Calculated properties

With DFT (r2SCAN), we obtain for pyrochlore yttrium pyrogermanate in No. 227 an elastic constant (C11) of 391 GPa, an elastic constant (C12) of 128 GPa and an elastic constant (C44) of 119 GPa.

With DFT (r2SCAN), we obtain for monoclinic MgAg3F7 in No. 12 an elastic constant (C46) of 1.0 GPa.